DFT results

Ti5NbAl2C4 in P-3m1, Pb substituting for Al, 16.7% Pb
functional: PBEsol
density of states within about 0.4 eV of the Fermi level: 0.328 states/eV per atom

RaGaAs in P3m1
functional: PBEsol
remark: without LO-TO splitting
highest zone-center phonon frequency: 166 cm⁻¹

Zr2Ta4C5Si in Pm, Nb substituting for Ta (NbTa) (6-fold site), substitution level 1/8
functional: HSE06
substitution energy: 0.1 eV

Nb2Pt3 in Immm
functional: HSE06
calculated band gap: 0.0 eV